DFT results

Calculations on monoclinic potassium sodium nitride KNa2N9 in No. 12 with r²SCAN yield an ε∞ (isotropic average) of 2.265 and a static refractive index n(0) averaged over directions of 1.505.

With HSE06, we obtain for monoclinic Nb-Au compound NbAu in No. 11 a volume of 18 Å3/atom.

Calculations on orthorhombic Cu2ZnSiS2Se2 in No. 42 (-2% biaxial strain in the (001) plane) with r²SCAN yield a strain-induced change in total energy of 5.019 meV per atom and an avg. in-plane stress (+ = tension) of -2.108 GPa.

With MS2, we obtain for tetragonal Ag-Co-Al compound AgCo2Al3 in No. 123 (remark: doubtful: it includes the strain energy of another functional's geometry) a formation energy from the elements of -0.4 eV/atom.